Te2MoO9 (Cmmm, No. 65) was studied in HSE06@PBE, where its theoretical band gap equals 1.59 eV. Within RPBE, SnGe3SSe2Te (Pmm2, No. 25) is found to have a theoretical band gap of 0.00 eV. Within DFT (PBEsol), HfPbCSn (P3m1) (on the lattice of GePbCSn) is found to have a density of states within about 0.2 eV of the Fermi level of 0.638 states/eV per atom. Within TPSS, MnTi2O4 (Fd-3m) is found to have a theoretical band gap of 0.00 eV.